According to HSE, a neutral titanium vacancy (VTi) (13-fold site) in Ti5Mo in #2 (cell size N_atoms = 36) has a density of states within about 0.4 eV of the Fermi level of 0.790 states/eV per atom.
According to HSE, Ag4TeSe2S3 in #12 has a density of states within about 0.4 eV of the Fermi level of 0.413 states/eV per atom.
At the r²SCAN level, SnSb11 in #156 shows a density of states within about 0.4 eV of the Fermi level of 0.233 states/eV per atom.
At the r2SCAN+D3(BJ) level, an arsenic atom occupying a tellurium lattice site (AsTe) (site 1 of 2) in Pt4SSe5Te2 in #156 (1 out of 6) shows a density of states within about 0.4 eV of the Fermi level of 0.261 states/eV per atom.
At the r2SCAN+SOC level, ZrSnTe4 in Imma shows a density of states within about 0.4 eV of the Fermi level of 0.408 states/eV per atom.
At the HSE level, an aluminum atom occupying a lead lattice site (AlPb) (site 2 of 2) in Pb3Sn2HgSe6 in #2 (1 out of 9) shows a density of states within about 0.4 eV of the Fermi level of 0.141 states/eV per atom.
At the r2SCAN+SOC level, a magnesium atom occupying a silver lattice site (MgAg) (next to 10 Ag and 2 Al) in Ag2Al in #10 (1 out of 16) shows a density of states within about 0.4 eV of the Fermi level of 0.246 states/eV per atom.
According to GGA-PBEsol, PtZn5Co3 in Imm2 has a density of states within about 0.4 eV of the Fermi level of 0.852 states/eV per atom, a spin polarisation near the Fermi level of -56.40 % and a largest spin moment on one atom of 1.001 μB.
According to SCAN+rVV10, a phosphorus atom occupying a nitrogen lattice site (PN) (site 4 of 4) in Hf2Ti5N7 in #166 (doped with 14.3% phosphorus) has a density of states within about 0.4 eV of the Fermi level of 0.418 states/eV per atom.
According to r2SCAN+SOC, a molybdenum atom occupying a vanadium lattice site (Mo_V) (12-fold site) in V5Sb4 in #87 (1 out of 15) has a density of states within about 0.4 eV of the Fermi level of 0.676 states/eV per atom.
At the GGA-PBEsol level, Fe3PtN in R-3m shows a density of states within about 0.4 eV of the Fermi level of 0.915 states/eV per atom, a spin polarisation near the Fermi level of -47.60 % and a largest spin moment on one atom of 2.360 μB.
At the r²SCAN level, a neutral vanadium vacancy (Vac_V) (site 1 of 5) in V11Ir in #12 (cell size N_atoms = 24) shows a density of states within about 0.4 eV of the Fermi level of 1.239 states/eV per atom.
At the LDA level, Ru7Rh2Pt in #187 shows a density of states within about 0.4 eV of the Fermi level of 0.994 states/eV per atom.
According to r2SCAN+D3(BJ), Hf2Ti3CN4 in #107 has a density of states within about 0.4 eV of the Fermi level of 0.356 states/eV per atom.
According to r2SCAN-L, a silver atom occupying a copper lattice site (AgCu) in LaCu2Al3 in #191 (1 out of 18) has a density of states within about 0.4 eV of the Fermi level of 0.315 states/eV per atom.
According to r2SCAN+SOC, a boron atom occupying a nitrogen lattice site (BN) in Hf3AlN in #63 (1 out of 6) has a density of states within about 0.4 eV of the Fermi level of 0.478 states/eV per atom.
At the r2SCAN+rVV10 level, a neutral Mn-on-Zn antisite in MnAu5Zn2 in Pbam (32-atom cell) shows a density of states within about 0.4 eV of the Fermi level of 0.333 states/eV per atom, a spin polarisation near the Fermi level of -16.03 %, a net spin moment of the cell of 21.62 μB and a largest spin moment on one atom of 4.333 μB.
According to r²SCAN, Ru3Pt2CuAl2 in #123 has a density of states within about 0.4 eV of the Fermi level of 0.848 states/eV per atom.
At the GGA-PBEsol level, a nickel atom occupying an iridium lattice site (NiIr) (4-fold site) in La2AgIr3Ge4 in #21 (1 out of 9) shows a density of states within about 0.4 eV of the Fermi level of 0.605 states/eV per atom.
According to HSEsol, a silver atom occupying a magnesium lattice site (AgMg) in CaMgGa2 in #123 (1 out of 8) has a density of states within about 0.4 eV of the Fermi level of 0.267 states/eV per atom.
According to r2SCAN+rVV10, a tin atom occupying a zinc lattice site (SnZn) in Y4Au3Zn in #123 (1 out of 4) has a density of states within about 0.4 eV of the Fermi level of 0.599 states/eV per atom.
According to GGA-PBEsol, Hf2TiRu2NiGa2Al in #6 has a density of states within about 0.4 eV of the Fermi level of 0.576 states/eV per atom and an energy of mixing from Ti3Ru2NiGa2Al and Hf3Ru2NiGa2Al in the Amm2 structure of 11.09 meV/atom.
At the r²SCAN level, P substituting for C (site 2 of 2) in Ta4AlC3 in P63/mmc (16.7% P) shows a density of states within about 0.4 eV of the Fermi level of 0.316 states/eV per atom.
According to GGA-PBEsol, GaAl2C in P63/mmc has a density of states within about 0.4 eV of the Fermi level of 0.259 states/eV per atom.
According to GGA-PBEsol, Mg2CuGa8 in #65 has a density of states within about 0.4 eV of the Fermi level of 0.354 states/eV per atom.
According to GGA-PBEsol, a hafnium atom occupying a molybdenum lattice site (HfMo) (next to 6 Mo, 4 Nb and 4 Ti) in Ti2NbMo3 in #5 (1 out of 12) has a density of states within about 0.4 eV of the Fermi level of 1.032 states/eV per atom.
According to r²SCAN, a cobalt atom occupying a copper lattice site (CoCu) in WPd3Cu2 in #123 (1 out of 8) has a density of states within about 0.4 eV of the Fermi level of 0.603 states/eV per atom, a spin polarisation near the Fermi level of -9.94 %, a net spin moment of the cell of 2.548 μB and a largest spin moment on one atom of 2.205 μB.
According to r²SCAN, a neutral Fe vacancy (site 1 of 3) in Fe7Co in I4/mmm (32-atom cell) has a density of states within about 0.4 eV of the Fermi level of 0.606 states/eV per atom, a spin polarisation near the Fermi level of -55.82 %, a net spin moment of the cell of 79.6 μB and a largest spin moment on one atom of 2.933 μB.
At the r²SCAN level, Ti3Mo2Rh in #123 shows a density of states within about 0.4 eV of the Fermi level of 0.983 states/eV per atom.
At the HSE03 level, a neutral scandium vacancy (VSc) in Sc2IrAl in #225 (cell size N_atoms = 32) shows a density of states within about 0.4 eV of the Fermi level of 0.447 states/eV per atom.
According to MS-B86bl, Y2Pt9Ag in #123 has a density of states within about 0.4 eV of the Fermi level of 0.765 states/eV per atom.
At the LDA level, Mg4In3 in #176 shows a density of states within about 0.4 eV of the Fermi level of 0.399 states/eV per atom.